Within DFT (PBEsol), the (001) face of C11b niobium disilicide [I4/mmm] (d_slab = 4.1 Å) is found to have a density of states within about 0.2 eV of the Fermi level of 0.766 states/eV per atom.

The (001) surface of rock-salt ZrN [Fm-3m] (9.1 Å film) was studied in DFT (PBE), where its density of states within about 0.2 eV of the Fermi level equals 0.428 states/eV per atom.

Within DFT (LDA), the (100) face of tetragonal calcium diazenide [I4/mmm] (d_slab = 5.3 Å) is found to have a density of states within about 0.2 eV of the Fermi level of 0.609 states/eV per atom.

Within rev-vdW-DF2, the (10-11) face of rhombohedral BaSr4 [R-3m] (d_slab = 10.9 Å) is found to have a density of states within about 0.2 eV of the Fermi level of 1.413 states/eV per atom.

A (111) film of Nb (about 8 Å thick) was studied in DFT (r2SCAN), where its density of states within about 0.2 eV of the Fermi level equals 1.256 states/eV per atom.

Within DFT (LDA), rutile-type ruthenium dioxide is found to have a density of states within about 0.2 eV of the Fermi level of 0.576 states/eV per atom.

rhombohedral Fe4Co [R-3m] was studied in DFT (PBE) (remark: doubtful), where its density of states within about 0.2 eV of the Fermi level equals 1.626 states/eV per atom.

Within DFT (LDA), a two-dimensional crystal of monoclinic NbSSe [Pm] (1-layer) is found to have a density of states within about 0.2 eV of the Fermi level of 0.778 states/eV per atom.

Within DFT (LDA), the (001) surface of α-Bi2Pd [C2/m] (11.2 Å film) (remark: doubtful) is found to have a density of states within about 0.2 eV of the Fermi level of 0.508 states/eV per atom.

Within DFT (PBE), the (110) face of tetragonal chromium disilicide [I4/mmm] (d_slab = 6.5 Å) (remark: doubtful) is found to have a density of states within about 0.2 eV of the Fermi level of 0.901 states/eV per atom.

trigonal IrPtAl3 [P3m1] was studied in WC, where its density of states within about 0.2 eV of the Fermi level equals 0.351 states/eV per atom.

Within revPBE+D3(BJ), Cu2ZnPbS4 [I-4] is found to have a density of states within about 0.2 eV of the Fermi level of 0.329 states/eV per atom.

The (010) face of monoclinic GeSi4C [Cm] (d_slab = 5.4 Å) was studied in DFT (PBEsol), where its density of states within about 0.2 eV of the Fermi level equals 0.556 states/eV per atom.

The (100) face of tetragonal CeNi2GaAs [I4mm] (d_slab = 6.1 Å) was studied in DFT (PBEsol) (remark: doubtful), where its density of states within about 0.2 eV of the Fermi level equals 2.186 states/eV per atom.

The (110) face of orthorhombic TiTaSi4 [F222] (d_slab = 8.3 Å) was studied in DFT (PBE), where its density of states within about 0.2 eV of the Fermi level equals 0.568 states/eV per atom.

tetragonal GaAl2 [I4/mmm] was studied in revPBE, where its density of states within about 0.2 eV of the Fermi level equals 0.418 states/eV per atom.

The (110) face of tetragonal PtNi3Al4 [P4/mmm] (d_slab = 8.2 Å) was studied in r2SCAN+rVV10, where its density of states within about 0.2 eV of the Fermi level equals 0.414 states/eV per atom.

Within DFT (PBE), the (11-20) face of rhombohedral TiTaCAl [R3m] (d_slab = 9.2 Å) is found to have a density of states within about 0.2 eV of the Fermi level of 0.513 states/eV per atom.

Within DFT (r2SCAN), the (110) face of tetragonal Ni3Zn2Ga [P4/mmm] (d_slab = 7.9 Å) (remark: doubtful) is found to have a density of states within about 0.2 eV of the Fermi level of 0.599 states/eV per atom.

The (010) face of orthorhombic CoFe [Cmmm] (d_slab = 4.0 Å) was studied in RPBE, where its density of states within about 0.2 eV of the Fermi level equals 0.796 states/eV per atom, its spin polarisation near the Fermi level equals -59.24 % and its largest spin moment on one atom equals 2.863 μB.

The (100) face of tetragonal TaSiAs [P4/nmm] (d_slab = 5.2 Å) was studied in DFT (LDA), where its density of states within about 0.2 eV of the Fermi level equals 0.814 states/eV per atom.

Within DFT (PBEsol), hexagonal Hf5Zr [P-6m2] is found to have a density of states within about 0.2 eV of the Fermi level of 0.823 states/eV per atom, a shear modulus (Hill average) of 52.35 GPa, a Young's modulus (Hill average) of 135.7 GPa, an elastic constant C11 of 181.5 GPa, an elastic constant C12 of 72.40 GPa and an elastic constant C13 of 72.55 GPa.

Within DFT (r2SCAN), the (0001) surface of AgAl [R-3m] (9.0 Å film) (remark: doubtful) is found to have a density of states within about 0.2 eV of the Fermi level of 0.333 states/eV per atom.

Within DFT (PBEsol), the (100) face of tetragonal CoNiSi4 [P4/nmm] (d_slab = 3.8 Å) is found to have a density of states within about 0.2 eV of the Fermi level of 0.510 states/eV per atom.